Crystal	Symmetry	Case	Method	Remark	Result
gas-phase conversion of Sc(CH3O)2Cl to Sc(CH3O)3 via protonolysis by CH3OH with release of HCl	-	-	collision-limit rate theory on PBE0-D3(BJ)//ωB97X-D3(BJ)	the same calculation in ωB97M-V missed its lab check on rates; no saddle was found, and the real rate may be far lower	log10 of an upper bound on the rate constant in cm³ molecule⁻¹ s⁻¹ (100 °C, high-pressure limit) -16.7; log10 of an upper bound on the rate constant in cm³ molecule⁻¹ s⁻¹ (200 °C, high-pressure limit) -15.3; log10 of an upper bound on the rate constant in cm³ molecule⁻¹ s⁻¹ (300 °C, high-pressure limit) -14.3; log10 of an upper bound on the rate constant in cm³ molecule⁻¹ s⁻¹ (400 °C, high-pressure limit) -13.7
pristine GaP(110) surface	-	etch step ClF3(g) → Cl (on 1 P) + F (on 1 Ga and 1 P) + 2 F (each on 1 Ga), with the surface's Ga-P parted (ClF3 breaking its Cl-F bond), 1.25 nm² cell	ωB97M-V//r2SCAN+rVV10	not checked against measurements	reaction energy (from the separated reactants to the product) -8.64 eV
bond-breaking step CH2CHCHCH2* → CH2CHCCH2* + H* on oxygen-precovered rhodium (211), 5.6 O nm⁻²	-	1.07 nm² cell	r2SCAN+rVV10//rev-vdW-DF2	not checked against measurements; the layer rearranges into a higher form than its reference, and a lower one may exist; the search may have missed a lower arrangement of the layer; the slab's lower magnetic state isn't used	reaction energy (each species adsorbed separately) 0.54 eV
amorphous Ga-Zn oxide (Ga:Zn = 1:1)	-	O atom (bonded to 2 Ga and 1 Zn; 3.09 Å from the defect) at interstitial H (charge +1; as a hydroxyl; nearest metals Ga at 2.3 Å, Ga at 2.3 Å, Zn at 2.4 Å, Ga at 2.7 Å and Zn at 3.0 Å)	r²SCAN	not checked against measurements; a learned potential made the glass; includes a lasting rearrangement of the glass; without the cell's charged background, about 0.2 eV higher per unit of positive charge; with the core hole its sign may differ	initial-state O 1s binding-energy shift (relative to its element's mean in the defect-free film) 0.19 eV; initial-state O 1s binding-energy shift (relative to the same atom without the defect) -0.04 eV
cubic diamond (carbon)	-	Mn at a substitutional site, net spin 2 μB at charge +1 and 1 μB at charge 0	HSE	-	mass-weighted displacement ΔQ between the charge states (+1/0) 0.19 amu^½ Å; largest displacement of an atom between the charge states (+1/0) 0.02 Å
P21/c ZrO2 with 6.25% of the cations replaced by Nd, charge-balanced by O vacancies at 1.56% site concentration	-	clamped to the polar phase's (001) plane at -2% biaxial strain, in its own lowest orientation, one quasi-random Zr30Nd2O63 cell	r2SCAN+rVV10	-	effective coordination number of Nd 6.1; mean bond length of Nd 2.309 Å; effective coordination number of Zr 6.6; mean bond length of Zr 2.124 Å; effective coordination number of O 3.3; mean bond length of O 2.128 Å
aqueous cleavage of the Ti-N bond of Ti(NH2)3-NHTi(NH2)3 (a cluster model of a nitrogen-rich nitride of Ti) by H2O2 (keeping its O-O bond)	-	3 further explicit waters, etchant at 1 mol/L, a path on which the metal first binds the new group	r2SCAN-D4/SMD//B3LYP-D4	this method missed its lab check; includes the metal's uptake of water; the metal may hold too few waters; forms with a further bridge, which can be much lower, were left out	Gibbs energy of the second transition state relative to the separated reactants (H transfer, 25 °C) -390.9 kJ/mol; Gibbs energy of the third transition state relative to the separated reactants (Ti-O forms, 25 °C) -405.2 kJ/mol; Gibbs energy of the third intermediate relative to the separated reactants (with the bond whole and a new group other than water on the metal, 25 °C) -479.8 kJ/mol
gaseous InEt2Cl	-	name: chlorodiethylindium	binary-encounter-Bethe (BEB) theory on G0W0 levels//ωB97X-D3(BJ)	not checked against measurements	total electron-impact ionization cross section at 10 eV 0.105 Å²; total electron-impact ionization cross section at 12 eV 0.940 Å²; total electron-impact ionization cross section at 15 eV 3.32 Å²; total electron-impact ionization cross section at 20 eV 8.03 Å²; total electron-impact ionization cross section at 30 eV 14.5 Å²; total electron-impact ionization cross section at 50 eV 19.5 Å²
non-crystalline In–Ga–Zn oxide with [In]:[Ga]:[Zn] = 2:1:1	-	In atom (with a share of the trapped electrons; neighbours O at 2.19, 2.23, 2.25 and 2.26 Å; nearest metal Ga at 2.61 Å; 1.61 Å from the defect) at an O vacancy (charge 0; the missing O was bonded to 1 In and 2 Ga; nearest metals In at 1.6 Å, Ga at 1.7 Å, Ga at 2.2 Å, Zn at 3.4 Å and Zn at 3.5 Å)	r²SCAN	not checked against measurements; a learned potential made the glass; with the core hole its sign may differ	initial-state In 1s binding-energy shift (relative to its element's mean in the defect-free film) 0.42 eV; initial-state In 1s binding-energy shift (relative to the same atom without the defect) 0.39 eV
hydroxylated α-Al2O3(0001) (15.3 bridging OH/nm²)	-	Br atom (in AlBr; bonded to Al) of the adsorbed product of the step O-H* + O-AlBr2* → (O)2AlBr* + HBr (earlier: AlBr3 monomer binds at O-H and loses Br as HBr), coverage 0.73 per nm²	PBEsol ΔSCF on r2SCAN+rVV10 geometries	not checked against measurements; the product may have lower forms	core-level Br 3d5/2 binding-energy shift (relative to Br bonded to Al in gaseous AlBr3) -3.17 eV
non-crystalline In–Ga–Zn oxide with [In]:[Ga]:[Zn] = 2:3:1	-	O atom (bonded to 2 Ga and 1 Zn; 3.69 Å from the defect) at an O vacancy (charge +2; the missing O was bonded to 2 Ga and 1 Zn; nearest metals Ga at 2.0 Å, Zn at 2.1 Å, Zn at 2.7 Å, Ga at 3.2 Å and Ga at 3.2 Å)	r²SCAN	not checked against measurements; a learned potential made the glass; includes a lasting rearrangement of the glass; without the cell's charged background, about 0.2 eV higher per unit of positive charge; with the core hole its sign may differ	initial-state O 1s binding-energy shift (relative to its element's mean in the defect-free film) 0.18 eV; initial-state O 1s binding-energy shift (relative to the same atom without the defect) 0.32 eV
organosilicate glass (SiCOH) with CH3/Si = 1/3 (Si30C10O55H30 model)	-	reaction Si-O + HBr → Si-Br + H-O of one molecule with one Si-O bond, at one 1.62 Å bond picked as typical, with the attacked Si bonded to 4 O, and the leaving O to 2 Si at an angle of 137° to the bond	PBE0-D3(BJ) on r2SCAN+rVV10 geometries	not checked against measurements; the glass is a bond-switching model	energy of the molecule beside the bond before it reacts (relative to the free gas and the empty glass) -0.01 eV
NaCl-type AlN with 8.33% Li and 16.7% Si substitution on the cation sublattice	-	stress-free, one quasi-random Al36Si8Li4N48 cell	LDA	not checked against measurements	lattice constant a 3.991 Å
HfN	Fm-3m	Fe migration by the vacancy mechanism, on N's site, paired with a vacancy of N, rich limits set by the pure elements or spontaneous vacancies, ignoring other compounds	r²SCAN	this method missed its lab check; diffusion in real samples may be far faster	activation energy of diffusion with equilibrium vacancies (Hf-rich) 2.70 eV; activation energy of diffusion with equilibrium vacancies (N-rich) 3.59 eV
alpha-cristobalite SiO2 (101) surface, single silanol coverage 4.9 /nm²	-	reaction O-Fe(C5H5)* + N2H4 → O-Fe(NHNH2)* + CpH (co-reactant's ligand exchange; following O-H* + FeCp2 → O-Fe(C5H5)* + CpH; the grafted Fe is bonded to one O and one OH of the surface), 1.63 nm² cell	transition-state theory on ωB97M-V//r2SCAN+rVV10	r2SCAN+rVV10 missed its lab check on barriers; a lower path may exist; the products lie above the transition state	log10 of the rate of crossing the barrier in s⁻¹ (from the gas at 1 Torr, per free site, 200 °C) -6.0; log10 of the rate of crossing the barrier in s⁻¹ (from the gas at 1 Torr, per free site, 300 °C) -4.8; log10 of the rate of crossing the barrier in s⁻¹ (from the gas at 1 Torr, per free site, 400 °C) -3.9; log10 of the rate constant of crossing the barrier in s⁻¹ (from the adsorbed state, 100 °C) -8.8; log10 of the rate constant of crossing the barrier in s⁻¹ (from the adsorbed state, 200 °C) -4.3; log10 of the rate constant of crossing the barrier in s⁻¹ (from the adsorbed state, 300 °C) -1.4
amorphous In-Ga-Zn oxide (In:Ga:Zn = 1:2:1)	-	Ga atom (bonded to 5 O; 3.70 Å from the defect) at an O vacancy holding one H (charge -1; as H on metal; the missing O was bonded to 1 In and 2 Zn; nearest metals Zn at 1.7 Å, Zn at 1.9 Å, In at 2.3 Å, Ga at 3.3 Å and Ga at 3.7 Å)	r²SCAN	such values missed their lab check; a learned potential made the glass; metals trap two of the electrons, and in HSE06 such forms are almost never as stable as charge +1; the sign means little, as η is near 1	quadrupole coupling C_Q of ⁷¹Ga -15.3 MHz; field-gradient asymmetry η 0.90